Computed values

| Formula | Space group | System | Theory | Remark | Result |
|---|---|---|---|---|---|
| Pt8Sb | #139 | neutral antimony-on-platinum antisite (next to 11 Pt and 1 Sb), 27-atom cell | HSE06 hybrid DFT | - | density of states within about 0.4 eV of the Fermi level 0.602 states/eV per atom |
| Ti3Fe8Pt | #156 | neutral titanium vacancy defect (next to 12 Fe, 1 Pt and 3 Ti), 36-atom cell | DFT (PBEsol) | - | density of states within about 0.4 eV of the Fermi level 1.172 states/eV per atom; spin polarisation near the Fermi level -3.87 %; net spin moment of the cell 26.21 μB; largest spin moment on one atom 1.579 μB |
| MoB3 | R-3m | Al substituting for B, 1 in 24 | DFT-LDA | - | density of states within about 0.4 eV of the Fermi level 0.144 states/eV per atom |
| La2Pt4PdGa3 | #21 | germanium dopant on a gallium site (8-fold site), 1 in 9 | HSE06 hybrid DFT | doubtful: the cells may differ in a second way, such as a distortion that only some of them made, so their differences needn't come from the stated change | density of states within about 0.4 eV of the Fermi level 0.365 states/eV per atom |
| Sc4Ru3Pd | #123 | - | DFT-LDA | - | density of states within about 0.4 eV of the Fermi level 0.624 states/eV per atom |
| ZrTi4NbN6 | #156 | neutral zirconium-on-niobium antisite, 48-atom cell | HSE06 hybrid DFT | doubtful: the cells may differ in a second way, such as a distortion that only some of them made, so their differences needn't come from the stated change | density of states within about 0.4 eV of the Fermi level 0.318 states/eV per atom |
| La6Sb5Se | #12 | - | DFT-LDA | doubtful | density of states within about 0.4 eV of the Fermi level 0.245 states/eV per atom |
| Ag4Cu | #12 | neutral silver vacancy defect, 30-atom cell | optB88-vdW | - | density of states within about 0.4 eV of the Fermi level 0.277 states/eV per atom |
| V5Se4 | I4/m | Si substituting for V (12-fold site), 20% Si | r2SCAN meta-GGA | - | density of states within about 0.4 eV of the Fermi level 0.601 states/eV per atom |
| Pd5Pt7Al4 | Amm2 | - | HSE06 hybrid DFT | - | density of states within about 0.4 eV of the Fermi level 0.409 states/eV per atom |
| trinickel phosphide | #1 | oxygen dopant on a phosphorus site, 1 in 8 | r2SCAN+rVV10 | - | density of states within about 0.4 eV of the Fermi level 0.697 states/eV per atom |
| YSc2Zn | #99 | - | r2SCAN meta-GGA | - | density of states within about 0.4 eV of the Fermi level 1.282 states/eV per atom |
| NbNi5 | #216 | neutral nickel-on-niobium antisite, 24-atom cell | HSEsol | - | density of states within about 0.4 eV of the Fermi level 0.418 states/eV per atom; spin polarisation near the Fermi level -11.40 %; net spin moment of the cell 11.17 μB; largest spin moment on one atom 1.295 μB |
| U4Pd3PtAu16 | #215 | - | DFT (PBEsol) | - | density of states within about 0.4 eV of the Fermi level 1.482 states/eV per atom; spin polarisation near the Fermi level 64.60 %; largest spin moment on one atom 2.146 μB |
| Rh2PdSb | #139 | - | TM | - | density of states within about 0.4 eV of the Fermi level 0.957 states/eV per atom |
| AuBiAs | #198 | neutral native bismuth interstitial, 24-atom cell | r2SCAN+D3(BJ)-ATM | - | density of states within about 0.4 eV of the Fermi level 0.364 states/eV per atom |